amorphous 2:1:2 indium-gallium-zinc oxide, In atom (bonded to 5 O; 3.93 Å from the defect) at interstitial H (charge -1; as a hydroxyl; nearest metals Zn at 2.6 Å, In at 2.6 Å, In at 2.9 Å, In at 2.9 Å and In at 3.0 Å) / LAK on r2SCAN geometries (remark: such values missed their lab check, which had only other elements; a learned potential made the glass; it may ionize in a larger cell; metals trap two of the electrons, and in HSE06 such forms are almost never as stable as charge +1) / quadrupole coupling C_Q of ¹¹⁵In 191 MHz
amorphous In-Ga-Zn oxide (In:Ga:Zn = 4:1:1), In atom (bonded to 6 O at 2.12 to 2.28 Å) (the lower in coupling of 2 such), defect-free, quenched sample 6 / r2SCAN with semicore states (remark: such values missed their lab check, which had only other elements; a learned potential made the glass) / quadrupole coupling C_Q of ¹¹⁵In 164 MHz